Formula; Symmetry; System; Method; Remark; Result
NbNi; P4/mmm; -; PET-OMat-S (machine-learned potential); without LO-TO splitting; highest phonon wavenumber at q = 0 (without LO–TO splitting) 233 1/cm
Au3Ag4Sn2; C2/m; -; HSE06 hybrid DFT; -; DOS near EF (about ±0.4 eV) 0.266 states/eV per atom
Rh2AgGa2; P4/mbm; -; PET-MAD-S 1.6 (machine-learned potential); -; "single-crystal elastic constant C44 65.91 GPa; Hill-averaged Poisson ratio 0.344; isotropic aggregate VP 4.731 km s⁻¹; S-wave velocity of the polycrystalline material 2.308 km s⁻¹; elastic-constant Debye temperature TD 315.3 K"
In4GaPSb4; Cm; -; PBE0-1/3; doubtful: the run may have ended in a false, metastable or unconverged electronic or spin state; "calculated maximum bandgap in the neighbourhood of the Fermi energy 0.663 eV; calculated occupied-unoccupied gap 0.663 eV"
Sb4P3Se; Pm; -; OFR2; -; calculated band gap 0.00 eV
La3AgO6; P2/m; (110) surface, 6.4 Å film; r²SCAN+D3(BJ)-ATM; doubtful: it includes the strain energy of another functional's geometry; surface formation energy 0.87 J m-2
MnPdAl2; P4/mmm; (110) facet, 6.0 Å film; DFT (PBEsol); -; work function Φ 4.78 eV
HfNi6Si4; P-6m2; neutral Ni-on-Si antisite defect (NiSi) (9-fold site), 33-atom cell, from the pure elements; MACE-MPA-0 (machine-learned potential); -; energy of formation 2.70 eV
Cs2ReFBr5; I4mm; -; DFT (PBEsol); not the ground state; me* 1.23 m₀
Ni3PtS4; Fmmm; -; PET-OMat-S (machine-learned potential); -; formation energy from the elements -0.36 eV/atom
BaIrGa2; P63/mmc; -; r2SCAN meta-GGA; -; DOS near EF (about ±0.4 eV) 0.643 states/eV per atom
Ba3Sr2Pd; Immm; substitutional In impurity at the Pd site (InPd), 25% In; HSE12s; -; DOS near EF (about ±0.4 eV) 1.050 states/eV per atom
HfTi2V2N5; I4/mmm; (110) facet, 4.2 Å film; HSE06 hybrid DFT; -; calculated band gap 0.00 eV
VPt4; C2/m; substitutional W impurity at the vanadium site (W_V), 1 in 6; DFT (PBEsol); -; DOS near EF (about ±0.4 eV) 1.080 states/eV per atom
LaPd5Al2; I4/mmm; (100) facet, 10.4 Å film; HSEsol; -; calculated band gap 0.00 eV
SrIn4Ga3; P4/mmm; Al substituting for Ga (5-fold site), 1 in 12; r2SCAN meta-GGA; -; "unit-cell edge length a 4.954 Å; lattice parameter c 8.179 Å; ⟨dNN⟩ at the dopant site 2.504 Å; per-atom volume change ΔV/V0 0.153 %"
TiNbGaAl; Pmmm; substitutional Zn impurity at the Al site (ZnAl), 1 in 8; HSE06 hybrid DFT; -; DOS near EF (about ±0.4 eV) 0.423 states/eV per atom
Ti6Ga2P; P-62m; Ge substituting for Ga, 1 in 6; DFT (PBEsol); -; energy of substitution -0.95 eV
AuCuNi3Sn2; P1; neutral Sn-on-Au antisite, 35-atom cell, from the pure elements; PET-MAD-S 1.6 (machine-learned potential); -; energy of formation -0.39 eV
TiTa2Nb5; I4/mmm; substitutional Zr impurity at the Ti site (ZrTi), 1 in 4; DFT (PBEsol); -; DOS near EF (about ±0.4 eV) 1.480 states/eV per atom
Pd2CuIn; I4/mmm; (100) facet, 4.1 Å film; r²SCAN+SOC; -; calculated band gap 0.00 eV
Sr2AgGa3Ge4; C222; -; r²SCAN+D3(BJ); -; DOS near EF (about ±0.4 eV) 0.283 states/eV per atom
ordered GaAs0.875Sb0.125; P3m1; neutral As self-interstitial (As_i), 48-atom cell, from the pure elements; HSE06 hybrid DFT; -; energy of formation 3.06 eV
CaNi3Si2; P6/mmm; Zr substituting for Ca, 1 in 6; DFT (PBEsol); -; energy of substitution -0.40 eV